DFT results

B3LYP run on I-AuBr finished: calculated Eg^dir = 3.038 eV
GW (G₀W₀@PBE) run on In4TeSe2S (P3m1) finished: calculated Eg^dir = 0.799 eV
GFN1-xTB (tight binding) run on ZrSi2N4 (Pm), +2% uniaxial strain along [100], other dimensions held finished: calculated Eg^dir = 1.364 eV
HSEsol run on Pb5SnS3Se3 (Cm) finished: calculated Eg^dir = 0.402 eV